DFT results

[PBE0] BiAsF10 [P4/m] (remark: doubtful: it includes the strain energy of another functional's geometry): ΔH_mix relative to BiF5 (I4/m) and AsF5 (I4/m) = 36.84 meV/atom